Crystal & Space group & System & Method & Electron affinity (EA) [eV] & lab value \\
\hline
BiSbSTe2 & C2/m & sheet, 1 layer & PBE0@PBE & 3.86 & - \\
zinc-blende GaN(110) surface & F$\bar{4}$3m & 11.2 Å thick layer & PBEsol & 4.37 & GaN (P63mc): electron affinity 4.1 eV \\
ZnMgO$_2$(11$\bar{2}$0) surface & R$\bar{3}$m & 6.1 Å thick layer & PBE & 4.13 & - \\
InScN$_2$(10$\bar{1}$0) surface & R$\bar{3}$m & 3.7 Å thick layer & WC & 3.79 & - \\